First-principles data

With r2SCANh, we obtain for SrBi2Nb2O9 (space group Cmc21) a formation energy per atom of -2.49 eV per atom.

With vdW-DF-cx, we obtain for LiV3O8 (space group P21/m) a formation energy per atom of -2.40 eV per atom.